First-principles data

crystal & symmetry & theory & result \\
\hline
ZnNdFrSe3 & Cmcm, orthorhombic & r2SCAN+rVV10 shifted to the HSE06 gap & n (E ∥ a, λ = 589 nm) 2.50; refractive index along the b axis at 589 nm 2.36; refractive index at 589 nm for light polarized along c 2.51 \\
PdFe2Br8 & C2/m, monoclinic & r2SCAN+U+rVV10 shifted to the HSE06 gap & refractive index along the b axis at 589 nm 2.18; refractive index at 589 nm at 29° to the c axis 2.25; refractive index at 589 nm in a direction 33° from the a axis 2.47 \\
PuMnCl5 & C2/c, monoclinic & r2SCAN+U+rVV10 shifted to the HSE06 gap & refractive index along the b axis at 589 nm 1.70; refractive index at 589 nm in a direction 13° from the a axis 1.71; refractive index at 589 nm at 41° to the c axis 1.75 \\
SnGa4Se7 & Pc, monoclinic & r2SCAN+rVV10 shifted to the HSE06 gap & refractive index along the b axis at 589 nm 2.82; n (E ∥ a, λ = 589 nm) 2.83; n(589 nm, E ⊥ ab) 2.92 \\
Ti3Pt4As4 & I-42m & r2SCAN shifted to the HSE06 gap & refractive index perpendicular to the c axis at 589 nm 5.35; refractive index at 589 nm for light polarized along c 5.20 \\
ZnCd2Te3 & Cc, monoclinic & r2SCAN+rVV10 shifted to the HSE06 gap & refractive index at 589 nm at 15° to the c axis 3.04; refractive index at 589 nm in a direction 34° from the a axis 3.05; refractive index along the b axis at 589 nm 3.05 \\
Rb4P2Se9 & C2/c, monoclinic & r2SCAN+rVV10 shifted to the HSE06 gap & refractive index at 589 nm in a direction 11° from the a axis 2.31; refractive index along the b axis at 589 nm 2.37; refractive index at 589 nm at 14° to the c axis 2.66 \\
Y2CSe & R-3m, rhombohedral & r2SCAN shifted to the HSE06 gap & refractive index perpendicular to the c axis at 589 nm 3.26; refractive index at 589 nm for light polarized along c 3.57 \\
RhLiP4O12 & C2/c, monoclinic & r2SCAN shifted to the HSE06 gap & refractive index at 589 nm in a direction 42° from the a axis 1.71; refractive index along the b axis at 589 nm 1.72; refractive index at 589 nm at 15° to the c axis 1.77 \\
CaCs4Cl6 & R-3c, rhombohedral & r2SCAN+rVV10 shifted to the HSE06 gap & refractive index perpendicular to the c axis at 589 nm 1.63; refractive index at 589 nm for light polarized along c 1.64 \\
NpNaRbF6 & P-31c, trigonal & r2SCAN shifted to the HSE06 gap & refractive index perpendicular to the c axis at 589 nm 1.41; refractive index at 589 nm for light polarized along c 1.40 \\
TaIr3Ba4O12 & R-3m, rhombohedral & r2SCAN shifted to the HSE06 gap & refractive index perpendicular to the c axis at 589 nm 2.29; refractive index at 589 nm for light polarized along c 4.55 \\